Computed values

r2SCAN+rVV10 gives SbICl₈ (P4₁, No. 76) an avg. Bader vol. (Sb) of 12.4 Å^3, an avg. Bader vol. (I) of 26.2 Å^3 and an avg. Bader vol. (Cl) of 30.2 Å^3.